[PW91] NbVO4 in P2_1/c, no spin (remark: doubtful: it includes the strain energy of another functional's geometry): energy relative to the ferromagnetic start = 352.4 meV per V atom